DFT results

Crystal & Space group & System & Functional & Result \\
\hline
YNi$_{2}$Al$_{3}$(10-10) slab & P6/mmm, No. 191 & terminated by a half-occupied layer of Al, with Ni beneath & DFT (r2SCAN) & tensile surface stress averaged over directions 1.2 N/m \\
SrCa$_{2}$BiN & P4/mmm, No. 123 & lithium-for-strontium substitution (Li$_\text{Sr}$), in the growth limit that most favours this defect & r2SCAN+rVV10 with HSE06 band edges & formation energy with Fermi level in mid gap 0.81 eV \\